Within PBEsol on HSE06 geometries, a Si dangling bond (backed by three Si, a centre of the Pb family) (charge 0; spin moment 1 μB; 0.9 Å into the Si from the interface; nearest its centre are Si at 0.0 Å, Si at 2.3 Å and Si at 2.3 Å) in a stack of (110)Si/SiO2 structure (remark: atoms' shifts narrowly missed their lab check; one small model of the interface) is found to have an initial-state Si 2p binding energy shift due to the defect, for a single atom 0.0 Å from the defect centre of 0.25 eV, a change in Si 2p binding energy on introducing the defect (initial-state model, 3-atom average at 2.3 Å from the defect centre) of 0.04 eV, an initial-state O 1s binding energy shift due to the defect, for a single atom 3.2 Å from the defect centre of 0.00 eV, a change in O 1s binding energy on introducing the defect (initial-state model, 2-atom average at 3.3 Å from the defect centre) of 0.01 eV, an initial-state O 1s binding energy shift due to the defect, for a single atom 3.4 Å from the defect centre of 0.04 eV and a change in Si 2p binding energy on introducing the defect (initial-state model, 6-atom average at 3.7 Å from the defect centre) of 0.01 eV.